DFT results

With PBEsol, we obtain for a single Ru adatom on Ta(110) with Sn in a quarter of its top layer (remark: the same calculation in r2SCAN+rVV10 missed its lab check on metal adatoms; the added element's arrangement is assumed) an Ead, free-atom reference (negative for exothermic adsorption) of -7.158 eV. Calculations on the gas-phase reaction HfCl4(NMe3) → HfCl4 + NMe3 with a collision-limit estimate on r²SCAN-D4//PBE0-D3(BJ) (remark: not checked against measurements) yield a log10 of an upper bound on the high-pressure rate constant in s⁻¹ at 200 °C of 8.6, a log10 of an upper bound on the high-pressure rate constant in s⁻¹ at 300 °C of 10.4 and a log10 of an upper bound on the high-pressure rate constant in s⁻¹ at 400 °C of 11.5. With ωB97M-V//ωB97X-D3(BJ), we obtain for the gas-phase dissociation AlHF⁺ → AlH + F⁺ (remark: not checked against measurements) an E_diss at 0 K of 14.92 eV. Calculations on the elementary step CH3NC(CH2)NCH3* → CH3NCCH2* + CH3N* on Si-terminated IrSi(011) (b < a < c setting) with harmonic transition-state theory on RPBE//rev-vdW-DF2 yield a log10 of the forward rate constant in s⁻¹ at 200 °C of 1.7, a log10 of the forward rate constant in s⁻¹ at 300 °C of 3.7, a log10 of the forward rate constant in s⁻¹ at 400 °C of 5.1 and a log10 of the site-normalized backward rate constant in s⁻¹ at unit coverages, 300 °C of 4.9. Calculations on bis(cyclopentadienyl)cobalt adsorbed on a full inhibitor layer of acetic acid (bound by AcOH → C2H3O2* + ½ H2; 6.7 per nm²) on bare Cu(111) surface (1.48 nm² cell, gas at 10 Pa) with transition-state theory on rev-vdW-DF2//r²SCAN+rVV10 (remark: not checked against measurements; with estimated vibrations) yield a base-10 logarithm of the equilibrium fractional coverage of the intact adsorbate at 250 °C, without reactions of -9.1. Calculations on an O atom (neighbours Ga at 1.82 Å (which has 4 O), Ga at 1.86 Å (4 O), In at 2.23 Å (6 O); 2.54 Å from the defect) at an O vacancy holding one H (charge +1; as H on metal; the missing O was bonded to 1 In, 1 Ga and 2 Zn; nearest metals Ga at 2.0 Å, Zn at 2.2 Å, Zn at 2.4 Å, In at 3.0 Å and Ga at 3.1 Å) in a-InGaZnO4 with LAK ΔSCF on r²SCAN geometries (remark: not checked against measurements; a learned potential made the glass; without the cell's charged background, about 0.2 eV higher per unit of positive charge) yield a XPS chemical shift ΔEb of the O 1s level relative to its mean in the defect-free film of 0.54 eV. Calculations on CF adsorbed on Ir(211) with r²SCAN+rVV10//rev-vdW-DF2 (remark: the same calculation in rev-vdW-DF2 missed its lab check) yield a reaction energy to form it from the gases CH4, HF and H2 of 1.11 eV. Calculations on one Ne atom in SiO2 (amorphous) (at one cell's lowest site, centred 3.07 Å from the nearest atom of the undisturbed glass, closest contact Ne to O 3.09 Å) with r²SCAN+rVV10 (remark: not checked against measurements; a learned potential made the glass) yield a solution energy (relative to the free gas, negative if bound) of -0.16 eV and a ZPE correction to E_sol of 0.01 eV. Calculations on the gas-phase reaction Y(nPr)Cl2 → YCl2 + nPr with PBE0-D3(BJ) (remark: not checked against measurements) yield a bond dissociation enthalpy at 298 K of 269.9 kJ/mol and a reaction entropy at 298 K and 1 bar of 181 J/(mol K). Calculations on layer of N adatoms on the Al-terminated (100) surface of NiAl (1.0 nm² cell) with r²SCAN+rVV10//rev-vdW-DF2 (remark: not checked against measurements) yield an average formation energy per adsorbate at a coverage of 1.0 nm⁻², relative to gas-phase N2 of -1.66 eV and an average formation energy per adsorbate at a coverage of 4.0 nm⁻², relative to gas-phase N2 of -1.72 eV. With PBE0-D3(BJ)/SMD//B3LYP-D4, we obtain for the aqueous cleavage of the Si-Si bond of Si(SiH3)(OH)2-SiH3 (a cluster model of silicon) by water (3 further explicit waters, in pure water, direct path with no adduct) (remark: this method missed its lab check) a Gibbs free energy barrier at 25 °C (largest rise from the reactants or any preceding minimum) of 82.9 kJ/mol and a lg(k/s⁻¹) per bond from Eyring theory in pure H2O at 25 °C of -1.7. Calculations on SiHF3 on the Si-terminated (111) surface of C54-phase TiSi2 with rev-vdW-DF2 (remark: this method missed its lab check on binding energies; a pose with a barely broken bond is lower; some starts fell apart, so it may be short-lived) yield a ΔG_ads (harmonic approximation, 200 °C, 10 Pa) of 0.90 eV, a ΔG_ads (harmonic approximation, 300 °C, 10 Pa) of 1.12 eV and a ΔG_ads (harmonic approximation, 400 °C, 10 Pa) of 1.33 eV.